First-principles data

Within mTASK, InCdCsTe3 (C2/c) (based on the r²SCAN-rVV10 crystal structure) is found to have a theoretical E_g of 2.71 eV. Experiment gives it a band gap of 1.78 eV (direct). corundum-type Ta2Mg4O9 (r2SCAN-optimized structure) was studied in B3LYP, where its theoretical min. direct gap equals 6.28 eV. Within LC-ωPBE, iron pyrite (FeS2) (r2SCAN-optimized structure) is found to have a theoretical E_g of 7.24 eV. Within HSEsol, natalyite (VNaSi2O6) is found to have a theoretical E_g of 3.19 eV.